Formula & System & Method & Remark & Result \\
\hline
amorphous In$_2$O$_3$ & O atom (neighbours In at 2.13 Å (which has 5 O), In at 2.15 Å (6 O), In at 2.25 Å (5 O), In at 2.35 Å (6 O); 2.44 Å from the defect) at an O vacancy holding one H (charge +1; as H on metal; the missing O was bonded to 4 In; nearest metals In at 2.3 Å, In at 2.4 Å, In at 2.5 Å, In at 2.6 Å and In at 3.5 Å) & r2SCAN ΔSCF & not checked against measurements; a learned potential made the glass; without the cell's charged background, about 0.2 eV higher per unit of positive charge & ΔE$_B$(O 1s) with respect to the pristine-film O average -0.16 eV \\
model 2 of an amorphous SiO$_2$ film on amorphous InGaZnO$_4$ & O atom (bonded to 1 H at 0.98 Å, 1 In at 2.06 Å and 1 Ga at 2.12 Å; bonded to the added H; 1.6 Å into the amorphous InGaZnO4 from the interface) at a Ga vacancy with added H (charge +2; spin moment 2 μB; 2.2 Å into the amorphous InGaZnO4 from the interface) in a stack & HSE06 ΔSCF & atoms' shifts narrowly missed their lab check; one small model of the interface; the mean of any spin-split line; includes a wider rearrangement of the stack; atoms move off their sites & O 1s core-level shift relative to the same atom in the defect-free structure 1.77 eV \\
a-Al$_2$O$_3$/SnO(001) & O atom (bonded to 1 H at 0.98 Å and 2 Al at 1.78 to 1.94 Å; bonded to the added H; 1.1 Å into the amorphous Al2O3 from the interface) at a regular Sn-Al bond with added H (charge +1; 0.3 Å into the SnO from the interface) in a stack & r2SCAN ΔSCF on HSE06+D3(BJ) geometries & atoms' shifts narrowly missed their lab check; one small model of the interface; the passivant doesn't stay bonded at the defect; the named bond stays whole, and another breaks; includes this model's interface dipole & O 1s XPS peak shift towards higher binding energy from the mean peak position inside defect-free SnO 3.62 eV \\
amorphous Ga-Zn oxide (Ga:Zn = 1:5) & O atom (neighbours Zn at 1.92 Å (which has 4 O), Zn at 1.94 Å (4 O), Zn at 1.98 Å (4 O); 2.41 Å from the defect) at interstitial H (charge -1; as H on metal; nearest metals Zn at 1.7 Å, Zn at 1.7 Å, Zn at 2.2 Å, Zn at 2.8 Å and Zn at 3.4 Å) & HSE06 ΔSCF on r2SCAN geometries & not checked against measurements; a learned potential made the glass; usually not the lowest form at this charge; without the cell's charged background, about 0.2 eV higher per unit of positive charge & ΔE$_B$(O 1s) with respect to the pristine-film O average -1.08 eV \\
amorphous HfO$_2$ surface with OH at an areal density of 6.7 nm⁻² & O atom (bonded to S; accepting an H bond from O) of intact adsorbed SO2, θ = 0.84 nm⁻² & PBEsol ΔSCF on r2SCAN+rVV10 geometries & not checked against measurements; one small patch, and a learned potential made the glass & ΔBE(O 1s) vs. O bonded to S in SO$_2$(g) -4.22 eV \\
amorphous HfO2 on amorphous In2O3 & O atom (bonded to 1 N at 1.31 Å and 2 In at 2.26 to 2.34 Å; bonded to the added N; 1.7 Å into the amorphous In2O3 from the interface) at an O vacancy with 2 N in place of 2 O beside it (charge +5; spin moment 1 μB; 0.7 Å into the amorphous In2O3 from the interface) in a stack & HSE06 ΔSCF & atoms' shifts narrowly missed their lab check; one small model of the interface; the mean of any spin-split line; includes a wider rearrangement of the stack; an unsure alignment; atoms move off their sites; the defect has rebonded away from its first site & O 1s XPS peak shift toward higher binding energy from the average position inside the amorphous In$_2$O$_3$ before the defect is introduced 2.34 eV \\
hydroxylated monoclinic ZrO2(-111), with 4.5 bridging OH per nm² & O atom (bonded to C, and to Zr of the surface) of intact adsorbed EtCOOH, coverage 0.75 per nm² & HSE06 ΔSCF on r2SCAN+rVV10 geometries & not checked against measurements; at best metastable, as a reacted form is lower; a bond of the surface opens & ΔBE O 1s vs. gaseous propionic acid reference (O bonded to C) -1.31 eV \\
a-InGaZnO (In:Ga:Zn = 3:1:1) & O atom (neighbours Ga at 1.87 Å (which has 4 O), In at 2.19 Å (5 O), In at 2.26 Å (3 O), In at 2.29 Å (6 O); 2.47 Å from the defect) at an O vacancy with one H 2.7 Å away (charge -1; as H on metal; the missing O was bonded to 2 In and 1 Ga; the metals nearest to the vacant site are In at 1.5 Å, Ga at 1.7 Å, In at 2.9 Å, Zn at 3.2 Å and In at 3.3 Å) & LAK ΔSCF on r2SCAN geometries & not checked against measurements; a learned potential made the glass; metals trap two of the electrons, and in HSE06 such forms are almost never as stable as charge +1; includes a lasting rearrangement of the glass; without the cell's charged background, about 0.2 eV higher per unit of positive charge & ΔE$_B$(O 1s) with respect to the pristine-film O average 0.58 eV \\
amorphous La2O3 on amorphous HfO2 & O atom (bonded to 3 La at 2.26 to 2.37 Å; 3.8 Å from the defect's centre; 6.2 Å into the amorphous La2O3 from the interface) at an O vacancy (charge +1; spin moment 1 μB; 3.5 Å into the amorphous La2O3 from the interface) in a stack & HSE06 ΔSCF & atoms' shifts narrowly missed their lab check; one small model of the interface; the mean of any spin-split line & O 1s core-level shift relative to the same atom in the defect-free structure 0.03 eV \\
bare Mo(110) surface & O atom (bonded to C, and to 3 Mo of the surface) of intact adsorbed 2,2,6,6-tetramethyl-3,5-heptanedione (enol), θ = 0.65 nm⁻² & r2SCAN ΔSCF on r2SCAN+rVV10 geometries & not checked against measurements & core-level O 1s binding-energy shift (relative to O bonded to C in gaseous Hthd, after adding the adsorbate-free surface's work function) -0.80 eV; initial-state part of the O 1s shift (relative to O bonded to C in gaseous Hthd, after adding the adsorbate-free surface's work function) 2.30 eV; final-state (screening) part of the O 1s shift (relative to O bonded to C in gaseous Hthd, after adding the adsorbate-free surface's work function) -3.10 eV \\
SiO$_2$ on (1$\bar{1}$00)-oriented GaN & O atom (bonded to 1 Si at 1.60 Å and 1 Ga at 1.84 Å with an angle of 130°; 5.0 Å from the defect's centre; 0.9 Å into the amorphous SiO2 from the interface) at an N vacancy (charge +1; 3.4 Å into the GaN from the interface) in a stack & r2SCAN ΔSCF on HSE06 geometries & atoms' shifts narrowly missed their lab check; one small model of the interface & O 1s XPS peak shift toward higher binding energy from the average position inside the amorphous SiO$_2$ before the defect is introduced -0.70 eV \\
a-ZrO$_2$ on a-Al$_2$O$_3$ & O atom (bonded to 3 Al at 1.73 to 1.87 Å; 2.7 Å from the defect's centre; 5.7 Å into the amorphous Al2O3 from the interface) at an O vacancy (charge 0; 4.2 Å into the amorphous Al2O3 from the interface) in a stack & PBEsol ΔSCF on HSE06 geometries & atoms' shifts narrowly missed their lab check; one small model of the interface & O 1s core-level shift relative to the same atom in the defect-free structure -0.37 eV; initial-state component of the O 1s CLS vs. the same atom in the defect-free cell -0.14 eV; final-state (screening) contribution to the O 1s binding energy shift relative to the same atom in the defect-free structure -0.23 eV \\
SiO$_2$ on (001) silicon (model 2) & O atom (bonded to 2 Si at 1.60 to 1.63 Å with an angle of 137°; 2.6 Å from the defect's centre; 1.5 Å into the amorphous SiO2 from the interface) at interstitial H (charge +1; 0.3 Å into the Si from the interface) in a stack & HSE06 ΔSCF & atoms' shifts narrowly missed their lab check; one small model of the interface & O 1s core-level shift relative to the same atom in the defect-free structure 0.95 eV \\
amorphous In-Ga oxide (In:Ga = 1:1) & O atom (neighbours Ga at 1.91 Å (which has 4 O), Ga at 1.97 Å (5 O), In at 2.11 Å (5 O)), defect-free, quenched sample 7 & LAK ΔSCF on r2SCAN geometries & not checked against measurements; a learned potential made the glass & ΔE$_B$(O 1s) with respect to the pristine-film O average -0.37 eV \\
indium zinc oxide (amorphous, 1 In per 1 Zn) & O atom (neighbours Zn at 2.02 Å (which has 4 O), In at 2.12 Å (5 O), In at 2.16 Å (5 O), Zn at 2.26 Å (4 O); 1.61 Å from the defect) at an O vacancy (charge +2; the missing O was bonded to 2 In and 2 Zn; nearest metals Zn at 2.1 Å, Zn at 2.2 Å, In at 2.3 Å, In at 2.8 Å and In at 3.3 Å) & HSE06 ΔSCF on r2SCAN geometries & not checked against measurements; a learned potential made the glass; without the cell's charged background, about 0.2 eV higher per unit of positive charge & ΔE$_B$(O 1s) with respect to the pristine-film O average 1.05 eV \\
bare Co(0001) surface & O atom (in C5MoO5; bonded to C, and to Co of the surface; one of 2 alike) of the adsorbed product of the step Mo(CO)6 → Mo(CO)5* + CO*, θ = 1.19 nm⁻² & RPBE ΔSCF on r2SCAN+rVV10 geometries & not checked against measurements; the product may have lower forms & O 1s XPS chemical shift (work function of the adsorbate-free surface added) from O bound to C in gas-phase molybdenum hexacarbonyl -3.86 eV \\